Computed values

## single Co adatom on the Al(111) surface
r²SCAN+rVV10 results
remark: this method missed its lab check on metal adatoms; functionals disagree on its spin
adsorption energy from the free atom (negative if bound): -3.165 eV

## isolated C adatom on the clean (001) surface of tetragonal β-Mo2N-type W2N
rev-vdW-DF2 results
remark: not checked against measurements; the adatom is metastable, as it's lower once it enters or rearranges the surface; the surface is metastable, as it has a lower form
adsorption energy from the free atom (negative if bound): -7.937 eV

## single Ru adatom on Ge-substituted Co(0001) (Ge in 1/4 of the top layer)
r²SCAN+rVV10 results
remark: this method missed its lab check on metal adatoms; functionals disagree on its spin; the added element's arrangement is assumed
adsorption energy from the free atom (negative if bound): -4.168 eV

## single Mo adatom on Mg-substituted W(110) (Mg in 1/4 of the top layer)
r²SCAN+rVV10 results
remark: this method missed its lab check on metal adatoms; the added element's arrangement is assumed
adsorption energy from the free atom (negative if bound): -5.390 eV

## Rh monomer on bare TaC(100)
rev-vdW-DF2 results
remark: the same calculation in r2SCAN+rVV10 missed its lab check on metal adatoms
adsorption energy from the free atom (negative if bound): -5.183 eV

## single H_ad on bare, dimerized Si(100) (buckled, p(2×2))
r²SCAN+rVV10 results
remark: not checked against measurements
adsorption energy from the free atom (negative if bound): -3.290 eV

## a single O adatom on Ag(111)
DFT (PBEsol) results
remark: not checked against measurements
adsorption energy from the free atom (negative if bound): -3.822 eV

## individual molybdenum atom adsorbed on the (0001) surface of ruthenium under an equibiaxial compressive strain of 3%
DFT (PBEsol) results
remark: the same calculation in r2SCAN+rVV10 missed its lab check on metal adatoms
adsorption energy from the free atom (negative if bound): -5.862 eV

## single Si adatom on bare C54-TiSi2(001)
r²SCAN+rVV10 results
remark: not checked against measurements; the thin slab distorts; the surface is metastable, as it has a lower form
adsorption energy from the free atom (negative if bound): -5.288 eV

## individual iridium atom adsorbed on the (111) surface of rhodium under an equibiaxial compressive strain of 1.5%
r²SCAN+rVV10 results
remark: this method missed its lab check on metal adatoms; functionals disagree on its spin; the slab's magnetism may be an artefact
adsorption energy from the free atom (negative if bound): -5.073 eV

## single Mo adatom on Mo(110) under 1.5% biaxial tensile strain
r²SCAN+rVV10 results
remark: this method missed its lab check on metal adatoms
adsorption energy from the free atom (negative if bound): -4.879 eV

## a single Mo adatom on Cu(111)
DFT (PBEsol) results
remark: the same calculation in r2SCAN+rVV10 missed its lab check on metal adatoms
adsorption energy from the free atom (negative if bound): -2.866 eV

## single Cu adatom on θ-TaN(0001), with a full layer of NH in the places of the next N
RPBE results
remark: the same calculation in r2SCAN+rVV10 missed its lab check on metal adatoms; an idealized termination
adsorption energy from the free atom (negative if bound): -0.825 eV

## single Cu adatom on Ag-substituted Ta(110) (Ag in 1/4 of the top layer)
RPBE results
remark: the same calculation in r2SCAN+rVV10 missed its lab check on metal adatoms; the added element's arrangement is assumed
adsorption energy from the free atom (negative if bound): -3.085 eV

## Ni monomer on bare AlN(10-10)
r²SCAN+rVV10 results
remark: this method missed its lab check on metal adatoms; functionals disagree on its spin
adsorption energy from the free atom (negative if bound): -2.839 eV

## a single Cl adatom on monolayer MoS2
DFT (PBEsol) results
remark: not checked against measurements
adsorption energy from the free atom (negative if bound): -1.025 eV

## Cu/Ir(111) (single Cu adatom, 0.25 ML O)
r²SCAN+rVV10 results
remark: this method missed its lab check on metal adatoms; the added element's arrangement is assumed
adsorption energy from the free atom (negative if bound): -3.266 eV

## isolated Ir adatom on the clean (010) surface of NiSi (space group Pnma, shortest axis b)
rev-vdW-DF2 results
remark: the same calculation in r2SCAN+rVV10 missed its lab check on metal adatoms; the adatom is metastable, as it's lower once it enters or rearranges the surface; the thin slab distorts; the surface is metastable, as it has a lower form
adsorption energy from the free atom (negative if bound): -8.197 eV

## Al monomer on bare RuAl(110)
r²SCAN+rVV10 results
remark: this method missed its lab check on metal adatoms; the program warned about an electronic state; the slab's magnetism may be an artefact
adsorption energy from the free atom (negative if bound): -4.535 eV

## W monomer on bare ZrN(100)
r²SCAN+rVV10 results
remark: this method missed its lab check on metal adatoms; the program warned about an electronic state
adsorption energy from the free atom (negative if bound): -3.988 eV

## a single Mn adatom on Ni(111)
r²SCAN+rVV10 results
remark: this method missed its lab check on metal adatoms
adsorption energy from the free atom (negative if bound): -3.436 eV

## one tantalum atom adsorbed on the bare (001) face of β-phase Mo2N
rev-vdW-DF2 results
remark: the same calculation in r2SCAN+rVV10 missed its lab check on metal adatoms; the adatom is metastable, as it's lower once it enters or rearranges the surface
adsorption energy from the free atom (negative if bound): -6.474 eV

## a single Cr adatom on bare TiN(111), ending in Ti
r²SCAN+rVV10 results
remark: this method missed its lab check on metal adatoms; the program warned about an electronic state; the slab's magnetism may be an artefact
adsorption energy from the free atom (negative if bound): -3.073 eV

## single Mo adatom on the Pd(100) surface
DFT (PBEsol) results
remark: the same calculation in r2SCAN+rVV10 missed its lab check on metal adatoms; the adatom is metastable, as it's lower once it enters or rearranges the surface; functionals disagree on its spin
adsorption energy from the free atom (negative if bound): -5.866 eV

## lone Ni adatom on an octahedrally coordinated (1T) HfS2 monolayer
r²SCAN+rVV10 results
remark: this method missed its lab check on metal adatoms
adsorption energy from the free atom (negative if bound): -4.221 eV

## a single Ir adatom on bare MgO(100)
DFT (PBEsol) results
remark: the same calculation in r2SCAN+rVV10 missed its lab check on metal adatoms
adsorption energy from the free atom (negative if bound): -2.415 eV

## Cu monomer on bare InP(110)
rev-vdW-DF2 results
remark: the same calculation in r2SCAN+rVV10 missed its lab check on metal adatoms
adsorption energy from the free atom (negative if bound): -2.234 eV

## Co/graphene (single adatom)
rev-vdW-DF2 results
remark: the same calculation in r2SCAN+rVV10 missed its lab check on metal adatoms; functionals disagree on its spin
adsorption energy from the free atom (negative if bound): -1.155 eV